DFT results

PBE+D3(BJ) predicts that a neutral vacant silver site (Va_Ag) in AgSe (No. 216) (simulation box of 32 atoms) has a density of states N(E) averaged over approximately E_F ± 0.4 eV of 0.861 states/eV per atom.
PBEsol predicts that a neutral Ti vacancy in TiN (I4/mmm) (under +0.75% of biaxial strain in the (001) plane, 54-atom cell) has a density of states N(E) averaged over approximately E_F ± 0.4 eV of 0.368 states/eV per atom.
r2SCAN predicts that a neutral vacant nitrogen site (Va_N) (next to 3 Ta and 3 Ti) in TiTaNb2N4 (No. 156) (biaxial ε_∥ = +1.5% on (0001), 32 atoms/cell) has a density of states N(E) averaged over approximately E_F ± 0.4 eV of 0.338 states/eV per atom.
PBE predicts that a boron-on-carbon substitution (B_C) in NbMoCN (No. 186) (1-in-8 replacement) has a density of states N(E) averaged over approximately E_F ± 0.4 eV of 0.310 states/eV per atom.
rev-vdW-DF2 predicts that a bromine-on-tellurium substitution (Br_Te) (next to 3 W) in WTiTe4 (No. 187) (1-in-16 replacement) has a density of states N(E) averaged over approximately E_F ± 0.4 eV of 0.448 states/eV per atom.
PBE+D3(BJ) predicts that an arsenic-on-tellurium substitution (As_Te) (site 3 of 4) in Td-WTe2 (1-in-16 replacement) has a density of states N(E) averaged over approximately E_F ± 0.4 eV of 0.295 states/eV per atom.
PBE gives Hf2Zr3NbN6 (P2/m) a density of states N(E) averaged over approximately E_F ± 0.4 eV of 0.318 states/eV per atom.
LAK gives a neutral vacant aluminum site (Va_Al) (site 2 of 2) in C14 ZrAl2 (No. 194) (simulation box of 36 atoms) a density of states N(E) averaged over approximately E_F ± 0.4 eV of 0.450 states/eV per atom.
PBEsol gives a neutral vacant niobium site (Va_Nb) in TiTa2NbC4 (No. 10) (simulation box of 32 atoms) a density of states N(E) averaged over approximately E_F ± 0.4 eV of 0.274 states/eV per atom.
r2SCAN gives a gallium-on-tin substitution (Ga_Sn) in ordered Sn0.5Si1.5GeC (No. 156) (1-in-4 replacement) a density of states N(E) averaged over approximately E_F ± 0.4 eV of 0.094 states/eV per atom.
r2SCAN gives a nitrogen-on-sulfur substitution (N_S) (next to 1 Mo and 2 Re) in MoReS2Te2 (No. 44) (with 25% nitrogen) (remark: doubtful: the average over energy may be far from the value at the Fermi level itself, and can even change the other way) a density of states N(E) averaged over approximately E_F ± 0.4 eV of 0.448 states/eV per atom.
vdW-DF-cx gives ordered MnS0.5Se0.5 (No. 12) (+3.6% biaxial strain in the (11-20) plane ({110} of the parent cubic lattice)) (remark: not the ground state) a density of states N(E) averaged over approximately E_F ± 0.4 eV of 0.598 states/eV per atom, a spin polarisation of the electronic states near the Fermi level of -18.40 % and a largest local spin magnetic moment μ_spin of 4.122 μ_B.
PBE predicts that Si2CGe (No. 186) has a density of states N(E) averaged over approximately E_F ± 0.4 eV of 0.194 states/eV per atom.
r2SCAN predicts that Zr substituting for Y in rock-salt YP (Fm-3m) (12.5% Zr) has a density of states N(E) averaged over approximately E_F ± 0.4 eV of 0.140 states/eV per atom.
PBE predicts that LuFeVO4 (No. 160) has a density of states N(E) averaged over approximately E_F ± 0.4 eV of 0.691 states/eV per atom, a spin polarisation of the electronic states near the Fermi level of -24.07 % and a largest local spin magnetic moment μ_spin of 3.621 μ_B.
PBE gives Hf substituting for Zr in ZrTi2N3 (C2/m) (1 in 5) a density of states N(E) averaged over approximately E_F ± 0.4 eV of 0.432 states/eV per atom.
r2SCAN gives a neutral B-on-C antisite (next to 1 C and 8 Nb) in Nb6BC3 (C2) (30-atom cell) a density of states N(E) averaged over approximately E_F ± 0.4 eV of 0.366 states/eV per atom.
PBE gives neutral hydrogen at an interstitial site (H_i) in face-centered cubic Rh (simulation box of 27 atoms) a density of states N(E) averaged over approximately E_F ± 0.4 eV of 1.307 states/eV per atom.
WC gives an atomically thin sheet of TaPtS4 (remark: doubtful) a density of states N(E) averaged over approximately E_F ± 0.4 eV of 0.454 states/eV per atom.
PBEsol gives a neutral silver-on-arsenic antisite defect (Ag_As) in SrAg4AsSb (No. 160) (simulation box of 28 atoms) a density of states N(E) averaged over approximately E_F ± 0.4 eV of 0.251 states/eV per atom.
r2SCAN predicts that B substituting for C in Li2CSe3 (P63/mcm) (16.7% B) (remark: doubtful) has a density of states N(E) averaged over approximately E_F ± 0.4 eV of 0.169 states/eV per atom.
PBE gives L10 CuNi (remark: doubtful) a density of states N(E) averaged over approximately E_F ± 0.4 eV of 1.080 states/eV per atom.
PBEsol predicts that a phosphorus-on-carbon substitution (P_C) in NbSiC2 (No. 115) (1-in-16 replacement) has a density of states N(E) averaged over approximately E_F ± 0.4 eV of 0.487 states/eV per atom.
rSCAN gives TaV2N3 (P-6m2) a density of states N(E) averaged over approximately E_F ± 0.4 eV of 0.138 states/eV per atom.